Compound; Theory; Remark; Result
amorphous Hf65Sc35 oxide; r2SCAN+rVV10; a learned potential made the glass; "mean Born charge (Hf) 4.97 e; mean Born charge (O) -2.49 e; mean Born charge (Sc) 3.77 e"
amorphous In55Ga17Zn17Si11 oxide; r2SCAN+rVV10; a learned potential made the glass; "mean Born charge (Ga) 2.91 e; mean Born charge (In) 3.23 e; mean Born charge (O) -2.04 e; mean Born charge (Si) 3.29 e; mean Born charge (Zn) 2.14 e"
(HfO2)0.71(La2O3)0.232(Ta2O5)0.058 glass; r2SCAN+rVV10; a learned potential made the glass; "mean Born charge (Hf) 4.87 e; mean Born charge (La) 4.27 e; mean Born charge (O) -2.54 e; mean Born charge (Ta) 5.81 e"
amorphous B45Al32Y23 oxide; r2SCAN+rVV10; a learned potential made the glass; "mean Born charge (Al) 2.78 e; mean Born charge (B) 2.15 e; mean Born charge (O) -1.80 e; mean Born charge (Y) 3.63 e"
(SiO2)0.58(MgO)0.42 glass; r2SCAN+rVV10; a learned potential made the glass; "mean Born charge (Mg) 2.03 e; mean Born charge (O) -1.68 e; mean Born charge (Si) 3.11 e"
In11Sb34Te55 glass; r2SCAN+rVV10; a learned potential made the glass; "mean Born charge (In) 3.07 e; mean Born charge (Sb) 2.61 e; mean Born charge (Te) -2.25 e"
(Al2O3)0.258(HfO2)0.428(SiO2)0.314 glass; r2SCAN+rVV10; a learned potential made the glass; "mean Born charge (Al) 2.88 e; mean Born charge (Hf) 4.59 e; mean Born charge (O) -2.00 e; mean Born charge (Si) 3.39 e"
amorphous Zr84Al16 oxide; r2SCAN+rVV10; a learned potential made the glass; "mean Born charge (Al) 3.01 e; mean Born charge (O) -2.46 e; mean Born charge (Zr) 5.07 e"
(SiO2)0.86(GeO2)0.14 glass; r2SCAN+rVV10; a learned potential made the glass; "mean Born charge (Ge) 3.20 e; mean Born charge (O) -1.61 e; mean Born charge (Si) 3.22 e"
amorphous Al80Zr20 oxide; r2SCAN+rVV10; a learned potential made the glass; "mean Born charge (Al) 2.86 e; mean Born charge (O) -2.01 e; mean Born charge (Zr) 4.58 e"
(Al2O3)0.778(La2O3)0.074(SiO2)0.148 glass; r2SCAN+rVV10; a learned potential made the glass; "mean Born charge (Al) 2.75 e; mean Born charge (La) 3.91 e; mean Born charge (O) -1.87 e; mean Born charge (Si) 3.12 e"
amorphous Zr53Ta47 oxide; r2SCAN+rVV10; a learned potential made the glass; "mean Born charge (O) -2.54 e; mean Born charge (Ta) 6.00 e; mean Born charge (Zr) 5.39 e"
amorphous Si45Al23Zn21Ba11 oxide; r2SCAN+rVV10; a learned potential made the glass; "mean Born charge (Al) 2.66 e; mean Born charge (Ba) 2.63 e; mean Born charge (O) -1.74 e; mean Born charge (Si) 3.11 e; mean Born charge (Zn) 2.00 e"
(SnO2)0.758(In2O3)0.242 glass; r2SCAN+rVV10; a learned potential made the glass; "mean Born charge (In) 3.39 e; mean Born charge (O) -2.11 e; mean Born charge (Sn) 4.09 e"
Si0.28Sr0.26Al0.23Zr0.23O0.746N0.586 glass; r2SCAN+rVV10; a learned potential made the glass; "mean Born charge (Al) 2.66 e; mean Born charge (N) -2.56 e; mean Born charge (O) -2.13 e; mean Born charge (Si) 3.08 e; mean Born charge (Sr) 2.55 e; mean Born charge (Zr) 4.26 e"
Si43.4N51.9H4.7 glass (at.%, mass density 2.8 g cm⁻³); r2SCAN+rVV10; a learned potential made the glass; "mean Born charge (H) -0.27 e; mean Born charge (N) -2.55 e; mean Born charge (Si) 3.08 e"
Ge34Te40Se26 glass; r2SCAN+rVV10; a learned potential made the glass; "mean Born charge (Ge) 2.22 e; mean Born charge (Se) -1.67 e; mean Born charge (Te) -0.79 e"
(HfO2)0.6(MgO)0.23(TiO2)0.12(SiO2)0.05 glass; r2SCAN+rVV10; a learned potential made the glass; "mean Born charge (Hf) 4.95 e; mean Born charge (Mg) 2.20 e; mean Born charge (O) -2.36 e; mean Born charge (Si) 3.37 e; mean Born charge (Ti) 4.52 e"
(La2O3)0.368(PbO)0.279(HfO2)0.25(Bi2O3)0.103 glass; r2SCAN+rVV10; a learned potential made the glass; "mean Born charge (Bi) 3.60 e; mean Born charge (Hf) 4.86 e; mean Born charge (La) 4.19 e; mean Born charge (O) -2.63 e; mean Born charge (Pb) 2.70 e"
amorphous Ta76La24 oxide; r2SCAN+rVV10; a learned potential made the glass; "mean Born charge (La) 4.45 e; mean Born charge (O) -2.48 e; mean Born charge (Ta) 5.97 e"
amorphous Hf74Ti15Sc11 oxide; r2SCAN+rVV10; a learned potential made the glass; "mean Born charge (Hf) 5.10 e; mean Born charge (O) -2.52 e; mean Born charge (Sc) 3.84 e; mean Born charge (Ti) 4.68 e"
(In2O3)0.61(Ga2O3)0.39 glass; r2SCAN+rVV10; a learned potential made the glass; "mean Born charge (Ga) 2.98 e; mean Born charge (In) 3.26 e; mean Born charge (O) -2.10 e"
Ge6Te34Se60 glass; r2SCAN+rVV10; a learned potential made the glass; "mean Born charge (Ge) 2.58 e; mean Born charge (Se) -0.78 e; mean Born charge (Te) 0.92 e"
(SnO2)0.395(Ga2O3)0.163(ZnO)0.302(SiO2)0.14 glass; r2SCAN+rVV10; a learned potential made the glass; "mean Born charge (Ga) 2.96 e; mean Born charge (O) -1.96 e; mean Born charge (Si) 3.30 e; mean Born charge (Sn) 3.93 e; mean Born charge (Zn) 2.19 e"
amorphous Ti67Ta28Pb5 oxide; r2SCAN+rVV10; a learned potential made the glass; "mean Born charge (O) -2.63 e; mean Born charge (Pb) 3.36 e; mean Born charge (Ta) 6.47 e; mean Born charge (Ti) 5.24 e"
Si0.66B0.34O0.934N0.597 glass; r2SCAN+rVV10; "a learned potential made the glass; the cells have voids"; "mean Born charge (B) 2.09 e; mean Born charge (N) -2.05 e; mean Born charge (O) -1.75 e; mean Born charge (Si) 3.25 e"
(Ta2O5)0.585(ZrO2)0.374(Nb2O5)0.041 glass; r2SCAN+rVV10; a learned potential made the glass; "mean Born charge (Nb) 5.39 e; mean Born charge (O) -2.48 e; mean Born charge (Ta) 6.08 e; mean Born charge (Zr) 5.51 e"
In10Se19S71 glass; r2SCAN+rVV10; a learned potential made the glass; "mean Born charge (In) 2.65 e; mean Born charge (S) -0.32 e; mean Born charge (Se) -0.17 e"
amorphous Zr54Hf27Ti19 oxide; r2SCAN+rVV10; a learned potential made the glass; "mean Born charge (Hf) 5.06 e; mean Born charge (O) -2.58 e; mean Born charge (Ti) 4.81 e; mean Born charge (Zr) 5.26 e"
(In2O3)0.389(SnO2)0.514(GeO2)0.097 glass; r2SCAN+rVV10; a learned potential made the glass; "mean Born charge (Ge) 3.68 e; mean Born charge (In) 3.33 e; mean Born charge (O) -2.10 e; mean Born charge (Sn) 4.03 e"
(TiO2)0.438(HfO2)0.379(Al2O3)0.183 glass; r2SCAN+rVV10; a learned potential made the glass; "mean Born charge (Al) 3.10 e; mean Born charge (Hf) 5.04 e; mean Born charge (O) -2.34 e; mean Born charge (Ti) 4.77 e"
Si52N34H14 glass (at.%, mass density 2.393 g cm⁻³); r2SCAN+rVV10; a learned potential made the glass; "mean Born charge (H) -0.44 e; mean Born charge (N) -2.83 e; mean Born charge (Si) 1.95 e"